DFT (r2SCAN) predicts that Ru migration by the vacancy mechanism in Al (space group Fm-3m) (on Al's site, paired with a vacancy of Al) (remark: not checked against measurements) has a migration energy for three-dimensional diffusion of 2.12 eV, a highest transition-state energy among the impurity hops, referenced to the ground-state impurity–vacancy complex of 2.12 eV and an impurity–vacancy binding energy (positive if attractive) of -0.01 eV.
DFT (r2SCAN) gives interstitial Pd diffusion in sinoite (disilicon dinitride oxide) (path: the lowest for long-range travel along one line, charge 0) (remark: not checked against measurements) a migration barrier of 0.44 eV, a migration volume ΔVm = ∂Em/∂P of 4.6 Å^3, a strain derivative of the migration barrier for biaxial strain in the (001) plane (tensile positive) of -102 meV/% and a slope of the hopping barrier versus tensile strain for uniaxial loading along [100] of -18 meV/%.
DFT-PBEsol predicts that interstitial F hopping along the Σ5 (310)[001] symmetric tilt grain boundary in NiAl with the CsCl structure (remark: not checked against measurements) has an activation energy for migration along [001] of 0.69 eV.
optB86b-vdW on r2SCAN geometries gives Ta migration by the interstitial mechanism in TiSi2 (space group Cmcm) (axes a < c < b) (remark: not checked against measurements) a migration barrier within the (010) plane of 2.00 eV, a migration energy for three-dimensional diffusion of 3.23 eV, a solution energy at the highest saddle point, relative to bulk Ta of 6.51 eV, an E_int − E_min, with E_int for the true interstitial and E_min for the lowest-energy form, on a host site of 0.73 eV and a direct interstitial hopping barrier (no intermediate substitutional configuration) of 1.32 eV.
DFT (r2SCAN) gives Bi diffusion via vacancies in TaN (tantalum nitride) (space group #187) (Ta-site substitutional–vacancy pair, vacancy also on the Ta site) (remark: not checked against measurements; a structure wasn't relaxed in its final electronic state; activation energies built on it missed their lab check) a migration barrier within the (001) plane of 3.94 eV, an upper-bound activation energy for migration in three dimensions of 4.31 eV and a highest transition-state energy among the impurity hops, referenced to the ground-state impurity–vacancy complex of 1.86 eV.
RPBE on r2SCAN geometries gives Ru diffusion via vacancies in HfC (hafnium carbide) (space group #225) (C-site substitutional–vacancy pair, vacancy also on the C site) (remark: not checked against measurements; activation energies built on it missed their lab check) a migration energy for three-dimensional diffusion of 2.49 eV and a highest transition-state energy among the impurity hops, referenced to the ground-state impurity–vacancy complex of 0.41 eV.
RPBE on r2SCAN geometries predicts that Si diffusion via vacancies in VN (vanadium nitride) (space group #187) (V-site substitutional–vacancy pair, vacancy also on the V site) (remark: not checked against measurements; a structure wasn't relaxed in its final electronic state; activation energies built on it missed their lab check) has a migration barrier within the (001) plane of 2.69 eV, an upper-bound activation energy for migration in three dimensions of 3.15 eV and a highest transition-state energy among the impurity hops, referenced to the ground-state impurity–vacancy complex of 0.82 eV.
DFT (r2SCAN) predicts that interstitial Cr diffusion in Ta4N5 (space group #87) (remark: not checked against measurements; a lower path may be missing) has an Em along [001] of 4.45 eV, an upper-bound activation energy for migration in three dimensions of 4.99 eV and a solution energy at the highest saddle point, relative to bulk Cr of 5.66 eV.
PBEsol on r2SCAN geometries gives Y migration by the vacancy mechanism in AuAl2 (space group Fm-3m) (on Al's site, paired with a vacancy of Al) (remark: not checked against measurements; activation energies built on it missed their lab check) a migration energy for three-dimensional diffusion of 1.08 eV and a highest transition-state energy among the impurity hops, referenced to the ground-state impurity–vacancy complex of 0.04 eV.
PBEsol on r2SCAN geometries predicts that Fe migration by the interstitial mechanism in Mo2C (space group Pbcn) (axes a < c < b) (remark: not checked against measurements) has a migration barrier within the (010) plane of 0.83 eV, a migration energy for three-dimensional diffusion of 1.16 eV and a solution energy at the highest saddle point, relative to bulk Fe of 4.44 eV.
RPBE on r2SCAN geometries gives Au migration by the vacancy mechanism in RuTi (space group Pm-3m) (on Ti's site, paired with a vacancy of Ti) (remark: not checked against measurements; an upper bound; activation energies built on it missed their lab check) a migration energy for three-dimensional diffusion of 2.37 eV and a highest transition-state energy among the impurity hops, referenced to the ground-state impurity–vacancy complex of 2.29 eV.
DFT-PBEsol predicts that Zr migration by the interstitial mechanism in rutile SnO2 (space group P42/mnm) (path: the lowest for long-range travel along one line, charge +4) (remark: not checked against measurements) has a migration barrier of 1.18 eV, a migration volume ΔVm = ∂Em/∂P of 1.7 Å^3, a strain derivative of the migration barrier for biaxial strain in the (001) plane (tensile positive) of -128 meV/% and a slope of the hopping barrier versus tensile strain for uniaxial loading along [100] of -25 meV/%.
DFT (r2SCAN) predicts that Ta diffusion via vacancies in ScAl (space group #221) (Al-site substitutional–vacancy pair, vacancy also on the Al site) (remark: not checked against measurements; the whole cell distorts, so it may depend on the cell's size; an upper bound; activation energies built on it missed their lab check) has a migration energy for three-dimensional diffusion of 2.90 eV and a highest transition-state energy among the impurity hops, referenced to the ground-state impurity–vacancy complex of 2.36 eV.
optB86b-vdW on r2SCAN geometries predicts that Ni diffusion via vacancies in MoC (molybdenum monocarbide) (space group #187) (C-site substitutional–vacancy pair, vacancy also on the C site) (remark: not checked against measurements; activation energies built on it missed their lab check) has a migration barrier within the (001) plane of 1.85 eV, an upper-bound activation energy for migration in three dimensions of 4.10 eV and a highest transition-state energy among the impurity hops, referenced to the ground-state impurity–vacancy complex of 0.27 eV.
optB86b-vdW on r2SCAN geometries gives La migration by the vacancy mechanism in TiN (space group Fm-3m) (on Ti's site, paired with a vacancy of Ti) (remark: not checked against measurements; activation energies built on it missed their lab check) a migration energy for three-dimensional diffusion of 3.48 eV and a highest transition-state energy among the impurity hops, referenced to the ground-state impurity–vacancy complex of 2.27 eV.
RPBE on r2SCAN geometries gives Fe diffusion via vacancies in Ti2AlN (space group #194) (Al-site substitutional–vacancy pair, vacancy also on the Al site) (remark: not checked against measurements; activation energies built on it missed their lab check) a migration barrier within the (001) plane of 0.75 eV and a highest transition-state energy among the impurity hops, referenced to the ground-state impurity–vacancy complex of 0.64 eV.
DFT (r2SCAN) gives diffusion of the Si vacancy along the (112)[1-10] symmetric tilt grain boundary in C11b MoSi2 (remark: not checked against measurements) an activation energy for migration along [1-10] of 1.18 eV, an activation energy for migration along [11-1] of 1.45 eV, a lowest-direction migration energy relative to bulk of 0.60 eV and a migration barrier in the easiest direction minus the bulk's, plus the segregation energy of -0.85 eV.
DFT (r2SCAN) gives diffusion of the pair of substitutional As and a vacancy on Si sites in bulk MnP-type NiSi (remark: not checked against measurements) a migration energy of 1.49 eV.
PBEsol on r2SCAN geometries gives Li diffusion via vacancies in V2N (divanadium nitride) (space group #162) (V-site substitutional–vacancy pair, vacancy also on the V site) (remark: not checked against measurements; a structure wasn't relaxed in its final electronic state; activation energies built on it missed their lab check) a migration barrier within the (001) plane of 3.05 eV, an upper-bound activation energy for migration in three dimensions of 3.12 eV and a highest transition-state energy among the impurity hops, referenced to the ground-state impurity–vacancy complex of 1.46 eV.
optB86b-vdW on r2SCAN geometries gives Au diffusion via vacancies in Pd2Si (palladium silicide) (space group #189) (Pd-site substitutional–vacancy pair, vacancy also on the Pd site) (remark: not checked against measurements; activation energies built on it missed their lab check) an Em along [001] of 1.05 eV, an upper-bound activation energy for migration in three dimensions of 1.24 eV and a highest transition-state energy among the impurity hops, referenced to the ground-state impurity–vacancy complex of 0.86 eV.
DFT (r2SCAN) predicts that Bi diffusion via vacancies in Ni2Al3 (space group #164) (Al-site substitutional–vacancy pair, vacancy also on the Al site) (remark: not checked against measurements; an upper bound; activation energies built on it missed their lab check) has a migration barrier within the (001) plane of 1.85 eV, an upper-bound activation energy for migration in three dimensions of 2.44 eV and a highest transition-state energy among the impurity hops, referenced to the ground-state impurity–vacancy complex of 0.96 eV.
DFT (r2SCAN) predicts that interstitial W diffusion in TaB2 (tantalum diboride) (space group #191) (remark: not checked against measurements; the ideal crystal is unstable in this method) has a migration barrier within the (001) plane of 2.13 eV, an upper-bound activation energy for migration in three dimensions of 3.60 eV, a solution energy at the highest saddle point, relative to bulk W of 12.38 eV, an E_int − E_min, with E_int for the true interstitial and E_min for the lowest-energy form, on a host site of 0.51 eV and a direct interstitial hopping barrier (no intermediate substitutional configuration) of 2.87 eV.
DFT (r2SCAN) predicts that Fe migration by the interstitial mechanism in Ti2AlC (space group P63/mmc) (remark: not checked against measurements) has a migration barrier within the (001) plane of 0.32 eV, an upper-bound activation energy for migration in three dimensions of 5.16 eV and a solution energy at the highest saddle point, relative to bulk Fe of 1.72 eV.
DFT-PBEsol gives diffusion of the pair of substitutional As and a vacancy on Si sites along the coincidence interface of tetragonal MoSi2(110) with Ti-terminated TiN(111) (matched at 4:9 surface cells, rotated by 0.1°, TiN strained by 0.9% and 0.6%) (remark: the same calculation in r2SCAN missed its lab check; an idealized interface) an activation energy for migration along [-111] of 2.38 eV, an in-plane migration barrier perpendicular to [-111] of 2.38 eV, a lowest-direction migration energy relative to bulk of 1.47 eV and a migration barrier in the easiest direction minus the bulk's, plus the segregation energy of 0.29 eV.
DFT (r2SCAN) gives Re diffusion via vacancies in OsAl (space group #221) (begun from Re on an Os site and an Os vacancy, lowest pair configuration with Re relocated to an Al site) (remark: not checked against measurements; an upper bound; activation energies built on it missed their lab check) a migration energy for three-dimensional diffusion of 2.96 eV and a highest transition-state energy among the impurity hops, referenced to the ground-state impurity–vacancy complex of 2.33 eV.
RPBE gives diffusion of the pair of substitutional Cu and a vacancy on Si sites along the Σ11 (113)[1-10] symmetric tilt grain boundary in fluorite CoSi2 (remark: not checked against measurements; a lower path may exist) an activation energy for migration along [33-2] of 2.18 eV.
optB86b-vdW on r2SCAN geometries gives interstitial Li diffusion in TiB2 (titanium diboride) (space group #191) (remark: not checked against measurements) a migration barrier within the (001) plane of 0.35 eV and a migration energy for three-dimensional diffusion of 1.78 eV.
PBEsol on r2SCAN geometries predicts that interstitial Os diffusion in WSi2 (tungsten disilicide) (space group #139) (remark: not checked against measurements) has a migration barrier within the (001) plane of 2.66 eV and a migration energy for three-dimensional diffusion of 3.01 eV.
hybrid DFT (HSE06) gives interstitial Zn diffusion in wurtzite beryllium oxide (path: the lowest for long-range travel within one plane, charge +2) (remark: not checked against measurements) a migration barrier of 1.16 eV, a migration volume ΔVm = ∂Em/∂P of 0.7 Å^3, a strain derivative of the migration barrier for biaxial strain in the (001) plane (tensile positive) of 13 meV/%, a lower limit over orientations of the slope of hopping barrier versus tensile strain, uniaxial loading along [100] of -2 meV/% and an upper limit over orientations of the slope of hopping barrier versus tensile strain, uniaxial loading along [100] of 15 meV/%.
optB86b-vdW on r2SCAN geometries gives Nb migration by the interstitial mechanism in ZrSi2 (space group Cmcm) (axes c < a < b) (remark: not checked against measurements) an Em along [100] of 1.88 eV, a migration barrier within the (010) plane of 1.97 eV, an upper-bound activation energy for migration in three dimensions of 4.25 eV and a solution energy at the highest saddle point, relative to bulk Nb of 4.46 eV.
hybrid DFT (HSE06) gives interstitial Hf diffusion in cubic yttria (path: the lowest for long-range travel, charge +2) (remark: not checked against measurements) a migration barrier of 2.13 eV, a migration volume ΔVm = ∂Em/∂P of 5.4 Å^3, a lowest slope of migration energy vs. tensile biaxial strain in the (001) plane among hop orientations of -181 meV/%, a biaxial strain sensitivity of the activation energy for migration, (001) plane, tension positive, signed maximum over orientations of 53 meV/%, a lower limit over orientations of the slope of hopping barrier versus tensile strain, uniaxial loading along [110] of -163 meV/% and an upper limit over orientations of the slope of hopping barrier versus tensile strain, uniaxial loading along [110] of 95 meV/%.
DFT-PBEsol predicts that diffusion of the pair of substitutional S and a vacancy on Si sites along the coincidence interface of tetragonal MoSi2(110) with β-Si3N4(0001) (lattices matched 3:1 by surface cells, in-plane rotation 29.9°, Si3N4 lattice strained to fit by 3.1% and 2.8%) (remark: the same calculation in r2SCAN missed its lab check; an idealized interface) has an activation energy for migration along [-111] of 2.47 eV, an in-plane migration barrier perpendicular to [-111] of 2.47 eV, a lowest-direction migration energy relative to bulk of 1.35 eV and a migration barrier in the easiest direction minus the bulk's, plus the segregation energy of 0.01 eV.